First-principles data

[DFT (r2SCAN)] Lu2WO6 in P2/c, temperature: 1800, phases: crystal: AIMD crystal volume at 1800 K = 12.63 Å³ per atom
[DFT (r2SCAN)] Sc5Sn3 intermetallic in P6_3/mcm: compression modulus = 77 GPa
[r2SCAN+rVV10] scandium aluminum boride ScAlB4 in P6/mmm: compression modulus = 201 GPa
[r2SCAN+U] SmCrO3 in Pnma (remark: 4f moments left out): highest magnetic moment on any atom = 2.38 Bohr magnetons, saturation magnetic polarisation J_s = 0.00 T, energetic preference for ferromagnetism over the lowest-lying alternative ordering = -37 meV per magnetic atom
[hybrid DFT (HSE06)] Ba3N4O9Si6 in P3: calculated E_g (direct) = 6.33 eV, calculated band gap with SOC = 6.05 eV
[DFT (r2SCAN)] Ho3AlN in Pm-3m, (210) surface: specific surface energy = 1.60 J/m^2
[DFT (r2SCAN)] K5CuSb2 in R-3m: shear modulus = 6 GPa, Young's modulus of elasticity = 15 GPa
[a hydrogen-like model (on r2SCAN's band mass)] bixbyite In2O3 in Ia-3, Te interstitial (remark: a hydrogen-like estimate): donor ionisation energy (E_C − E_D) = 0.03 eV
[band alignment in G0W0 (on r2SCAN's bands)] Ga7AlAs8 in F-43m, (110) surface: G0W0 ionization potential of the most stable surface = 5.84 eV, G0W0 electron affinity = 4.16 eV
[r2SCAN+U] yttrium copper titanium oxide Y24Cu7TiO48 in P1: cell volume per atom = 12.9 Å³ per atom
[DFT (r2SCAN)] manganese phosphide MnP2 in Pnnm: E_form = -0.40 eV per atom
[r2SCAN+rVV10] Cr3Si-type Mo3Pt: net magnetization = 0.00 μB per atom
[revTPSS] SrZnBi2 intermetallic in I4/mmm: E_form = -0.46 eV per atom
[r2SCAN+D4] AgAlP2Se6 in C2: compression modulus = 30 GPa
[DFT (PBEsol)] Co3Mo2Si Laves phase: net magnetization = 0.00 μB per atom
[DFT (r2SCAN)] ScHf3N in Pmn21, dilute Re solute: solution energy of Re = 0.96 eV, Re solution enthalpy at saturation = 1.84 eV, volume change per Re solute atom = -10.1 Å^3
[DFT (r2SCAN)] As4GeRh10 in R-3m, (01-15) face: specific surface energy = 1.57 J/m^2
[DFT (r2SCAN)] HfTa2C2 in Immm: density ρ = 13.70 g cm⁻³, ΔE vs. competing phases = 87 meV per atom, cohesive energy E_c = 8.26 eV per atom, DOS at E_F = 0.28 per eV per atom
[DFT (r2SCAN)] ordered CdSn0.5Ge0.5P2 in I-4: net magnetization = 0.00 μB per atom
[DFT (r2SCAN)] TmCo2Ge2 in I4/mmm: cell volume per atom = 15.3 Å³ per atom
[r2SCAN+rVV10] mercury indium sulfide Hg2In2S in R-3m, (20-25) face: specific surface energy = 0.56 J/m^2
[DFT (r2SCAN)] HgCd4S5 in Cmc21: cell volume per atom = 25.5 Å³ per atom
[DFT (r2SCAN)] SrCdAl3 intermetallic in I-4m2: density ρ = 4.05 g cm⁻³, ΔE vs. competing phases = 7 meV per atom, cohesive energy E_c = 2.99 eV per atom, DOS at E_F = 0.22 per eV per atom
[DFT (r2SCAN)] CaCu6In6 intermetallic in Immm, (103) face: specific surface energy = 0.95 J/m^2
[r2SCAN+U, at the ground state's structure] calcium aluminum nitride Ca3AlN3 in P2_1/c: estimated 5d level depth (E_C − E_5d) of divalent europium = 0.67 eV
[r2SCAN+rVV10] BaCu2O2 in I41/amd: density ρ = 6.08 g cm⁻³, ΔE vs. competing phases = 7 meV per atom, cohesive energy E_c = 4.76 eV per atom
[DFT (r2SCAN)] Ho8Cr7MoO32 in I222: density ρ = 6.05 g cm⁻³, ΔE vs. competing phases = 10 meV per atom
[hybrid DFT (HSE06)] cesium hafnium oxide Cs2HfO3 in Cmcm: calculated E_g (direct) = 5.54 eV, calculated band gap with SOC = 5.51 eV
[r2SCAN+rVV10] F48RuSb7Te16 in P1 (remark: the magnetic order is undecided): net magnetization = 0.04 μB per atom
[DFT (r2SCAN)] scandium niobium nitride ScNbN2 in P6_3/mmc: cell volume per atom = 10.8 Å³ per atom
[r2SCAN+rVV10] In31MnS32Te16 in Cm: compression modulus = 20 GPa
[DFT (r2SCAN)] MnCo2 intermetallic in P-3m1, N interstitial: binding energy for single-N insertion = -0.51 eV, excess volume of the cell with one added N atom over the pristine cell = 6.7 Å^3, N-induced change in net cell magnetic moment (one atom added) = -0.31 Bohr magnetons